Computed values

GGA-PBEsol gives Fr$_2$Tl$_3$InCl$_6$ (No. 38) (remark: doubtful: the cell and its end members may not have kept one structure) an energy of mixing from FrTl2Cl3 and FrIn2Cl3 in the I4/mmm structure of -2.673 meV/atom.